DFT results

ωB97M-V//ωB97X-D3(BJ) gives the gas-phase dissociation Hmmp → CH3OCH2C(CH3)2 + OH (parent molecule: 1-methoxy-2-methyl-2-propanol) (remark: not checked against measurements) a bond dissociation energy at 0 K of 4.13 eV.